Compound & Space group & Functional & ΔH_mix relative to Ga3AlSeTe5 (Cm) and Ga3AlSeS5 (Cm) [meV atom⁻¹] \\
\hline
Ga3AlSeTe2S3 & Cm, No. 8 & DFT (r2SCAN) & 47.27 \\